Task: estimate the ωB97X-D3(BJ) result for gaseous GeH2MeCl⁻ (doublet, anion of: chloro(methyl)germane) (remark: the ion is at best metastable).
Answer: Hirshfeld charge on the Ge atom 0.04 e, least positive Hirshfeld charge on one lone H on the central Ge -0.15 e, most positive Hirshfeld charge on one lone H on the central Ge -0.12 e, Hirshfeld charge on the methyl ligand -0.21 e, Hirshfeld charge on the Cl atom -0.56 e and Hirshfeld spin population on the Ge atom 0.61

Q: What does ωB97X-D3(BJ) give for the pre-reaction complex of the gas-phase ligand exchange NbI5 + BH3 → NbHI4 + BH2I (singlet)?
A: The entropy at 298 K and 1 bar relative to the separated reactants is -120.0 J/(mol K) and the total Hirshfeld charge on the first reactant's atoms is 0.33 e.

Task: estimate the scalar-relativistic CCSD(T) result for an isolated neutral Li–Hg atom pair (lowest electronic state found, classical scattering by the repulsive part of the potential, by centre-of-mass energy) (remark: not checked against measurements).
Answer: momentum-transfer cross section (at 100 eV) 2.37 Å², momentum-transfer cross section (at 300 eV) 1.25 Å² and momentum-transfer cross section (at 1000 eV) 0.555 Å²

Task: estimate the DFT (r2SCAN) result for Cr replacing Hf in t-hafnium dioxide (remark: this charge state isn't settled).
Answer: distance from the Cr atom to its nearest neighbour, O (charge -4) 1.93 Å and displacement of the Cr atom from the lattice site (charge -4) 0.92 Å

Q: What does LAK give for Al on Zr's site in a stack of orthorhombic Hf0.5Zr0.5O2 between W(001) electrodes with 6.0 more O per nm² (8.1 Å from the electrode's outer plane at interface 1, in the orthorhombic Hf0.5Zr0.5O2, at a site bonded to 7 O, 7.5×10¹³ per cm²) (remark: one site in one model; not checked against measurements)?
A: The formation energy at the electrode's Fermi level (against fcc Al and hcp Zr) is 2.11 eV.

Q: What does rev-vdW-DF2 give for P in place of one Ti atom 1.0 Å below the Si-terminated C54-TiSi2(111) surface (axes a < b < c, P relaxes off the site) (remark: this method missed its lab check on pure metals; the clean surface is partly reconstructed; metastable, as the impurity lies lower away from the site)?
A: The substitution energy (P taken from gaseous PH3 minus 3/2 H2, Ti returned to solid Ti) is 1.79 eV and the segregation energy (from the like site 4.7 Å deep, negative if this site is favored) is -1.79 eV.

Task: estimate the DFT (LDA) result for R-type 2L-WSe2 in a sliding-induced stacking transition from AbA BcB to AbA CaC (sites lettered from the bottom, anions in capitals) (remark: the same calculation in r2SCAN+rVV10 missed its lab check).
Answer: width of a shear domain wall (Frenkel-Kontorova model) 3.87 nm

Q: What does hybrid DFT (HSE06) give for Ca on Zr's site in monoclinic ZrO2 (space group P21/c) (net spin 1 μB at charge -1 and 0 μB at charge -2) (remark: one charge is never the lowest (negative U); such energies were too low in their lab check)?
A: The vertical emission energy if radiative (electron capture at charge -1) is 3.07 eV.

Task: estimate the r²SCAN+rVV10 result for a shorted capacitor of tetragonal (P4mm) BaTiO3 (001) between V(001) electrodes (16 cation planes thick, ending in TiO2 below and BaO above, bcc V strained to fit the film, abrupt single-domain model, polarized away from the top interface, reached by spontaneous reversal from the opposite polarity, at the interface that the polarization points toward) (remark: not checked against measurements; the electrode is strained by up to 5.9%).
Answer: distance from the film's outermost cations to the electrode's first plane 1.92 Å, buckling of the electrode's first plane 0.00 Å, Bader charge of the nearer half of the electrode 3.75 e/nm², mean Bader charge of the film's outermost O -1.30 e and greatest height of the film's O beyond its outermost cations -0.01 Å

Task: estimate the HISS result for a near-interface C dangling bond (three C–Si back bonds) in SiO2/4H-SiC(11-20) after H addition (0.9 Å into the 4H-SiC from interface 2) (remark: one site in one model; shallow levels aren't counted; a lower structure may be missing).
Answer: stable charge across the gap of 4H-SiC 0.00 e

Q: What does DFT (LDA) give for anatase-type TiO2 containing 1 oxygen vacancy and 2 Ti-site Sc for every 12 formula units (lowest arrangement found, stress-free, space group P1, the ideal anatase cell's axes a ≤ b) (remark: the same calculation in r2SCAN+rVV10 missed its lab check; the cell is polar, so this may be a frozen ferroelectric's response)?
A: The soft-mode frequency along a is 284 cm-1, the soft-mode frequency along b is 77 cm-1, the soft-mode frequency along c is 350 cm-1, the soft-mode share of the ionic permittivity along a is 0.16, the soft-mode share of the ionic permittivity along b is 0.13 and the soft-mode share of the ionic permittivity along c is 0.17.

Q: What does hybrid DFT (HSE06) give for V_O defect in the interface region of a-Al2O3 on a-In3GaZn2O8 (2.8 Å into the amorphous In3GaZn2O8 from interface 2, at a site bonded to 1 Ga + 1 In + 1 Zn, Fermi level at the VBM of amorphous In3GaZn2O8, against O2 molecules) (remark: one site in one model; includes a wider rearrangement of the stack; not converged with the cell's size; a lower structure may be missing; not checked against measurements)?
A: The formation energy (charge +2) is -1.94 eV.

Q: What does a collision-limit estimate on CCSD(T)//PBE0-D3(BJ) with Lindemann falloff give for the gas-phase reaction Ru(C6H6)(tmm) → Ru(tmm) + C6H6 (tmm: trimethylenemethane) (remark: not checked against measurements)?
A: The log10 of an upper bound on the rate constant in s⁻¹ (300 °C, in 100 Pa of N2) is -10.0.

Q: What does hybrid DFT (HSE06) give for Pt2YSi2 (space group No. 129) (r2SCAN structure)?
A: The mean Fermi velocity is 7.26 ×10⁵ m/s.

Task: estimate the DFT (r2SCAN) result for B on C's site next to interstitial O in 4H-SiC (space group P63mc) (4H polytype, charge +1, Cs symmetry, local vibrational mode: the highest of 4, mainly a stretch of O-B).
Answer: share of the mode's kinetic energy (on the defect's B) 0.61, share of the mode's kinetic energy (on the defect's O) 0.36 and angle of the motion from the c axis (for the defect's B) 55 degrees

Task: estimate the ωB97X-D3(BJ) result for the transition state (TS) of Al(CH3)3(g) + SiCl(OSiH3)3(g) → Al(CH3)2Cl(g) + Si(CH3)(OSiH3)3(g) (singlet path; second reactant: a molecular model of a chloride; surface modeled: silica).
Answer: Al-C distance (breaking bond) 2.06 Å, Al-C Mayer bond order (breaking bond) 0.67, Si-Cl distance (breaking bond) 2.22 Å, Si-Cl Mayer bond order (breaking bond) 0.70, Al-Cl distance (forming bond) 2.32 Å and Al-Cl Mayer bond order (forming bond) 0.54

Task: estimate the PBEsol on rescaled r²SCAN geometries result for a free-standing 1.06 nm diameter [0001] nanowire of WC (space group P-6m2) (24 atoms per repeat, as W12C12) (remark: functionals differ widely on its moments).
Answer: density of states at the Fermi level 0.656 states/(eV atom)

Q: What does r²SCAN+rVV10 give for one H2O molecule in phosphorus-doped oxide (PSG) with 1 P per 8 Si (Si32P4O74 cell) (at one cell's bottleneck, in a ring of 7 Si, 2 P and 9 O atoms, centred 2.13 Å from the nearest atom of the undisturbed glass, closest contact H to O 1.72 Å) (remark: not checked against measurements; the glass is a bond-switching model)?
A: The barrier to permeation (highest point of the easiest path through the glass, relative to the free gas) is -0.03 eV, the barrier to diffusion (highest point of the easiest path through the glass, relative to the lowest site) is 0.58 eV and the zero-point correction to the barrier to permeation is 0.10 eV.

Q: What does ωB97M-V//ωB97X-D3(BJ) give for CuO2 → CuO + O (gas phase) (remark: not checked against measurements; the double hybrid and the other functionals disagree; a ground state's spin is unsure)?
A: The bond dissociation energy at 0 K is 2.53 eV.

Task: estimate the HSE06 on r²SCAN+rVV10 geometries result for monoclinic (P21/c) ZrO2 with Mg on 6.25% of the cation sites and compensating vacancies on 3.12% of the O sites (stress-free, one quasi-random Zr30Mg2O62 cell) (remark: not checked against measurements).
Answer: computed band gap (counting any defect levels) 5.2 eV

Q: What does rev-vdW-DF2 give for NH2 adsorbed on Ru(0001) precovered with 1.3 chd per nm² (1.59 nm² cell, chd: 1,3-cyclohexadiene) (remark: the search may have missed a lower arrangement of the layer)?
A: The net Bader charge on the adsorbate is -0.36 e, the work function change on adsorption is -0.19 eV and the highest harmonic wavenumber of the adsorbate is 3406 cm-1.

Task: estimate the DFT (r2SCAN) result for a Zn atom (bonded to 4 O; 3.92 Å from the defect) at an O vacancy holding one H (charge +1; as H on metal; the missing O was bonded to 1 In, 1 Ga and 2 Zn; nearest metals Ga at 2.0 Å, Zn at 2.2 Å, Zn at 2.4 Å, In at 3.0 Å and Ga at 3.1 Å) in am-InGaZnO4 (remark: not checked against measurements; a learned potential made the glass; without the cell's charged background, about 0.2 eV higher per unit of positive charge; with the core hole its sign may differ).
Answer: initial-state Zn 1s binding-energy shift (relative to its element's mean in the defect-free film) -0.02 eV and initial-state Zn 1s binding-energy shift (relative to the same atom without the defect) -0.07 eV

Q: What does hybrid DFT (HSE06) give for wurtzite ZnO with Al on 12.5% of the cation sites and compensating vacancies on 6.25% of the cation sites (stress-free, one quasi-random Zn39Al6O48 cell) (remark: not checked against measurements)?
A: The lattice constant a is 3.229 Å and the lattice constant c is 5.170 Å.

Task: estimate the rev-vdW-DF2 with HSE06 band edges result for Sn replacing Se in alpha-germanium(II) selenide (with the pure elements as reservoirs) (remark: not checked against measurements).
Answer: formation energy with Fermi level in mid gap 1.88 eV and most stable charge with Fermi level in mid gap 0.00 e